DFT results

DFT (r2SCAN) predicts that Ag4Cd8Tl4S15Cl (space group Cm) (remark: doubtful) has a largest local spin magnetic moment μ_spin of 0.021 μB. DFT (r2SCAN) predicts that As substituting for Se (3-fold site) in ScCuSe2 (space group P3m1) (1 in 18) has an a-axis lattice constant of 3.917 Å, a lattice parameter c of 6.276 Å, an average distance from the dopant site to its 3 nearest neighbors of 2.336 Å and a lattice volume change on a per-atom basis of -0.290 %.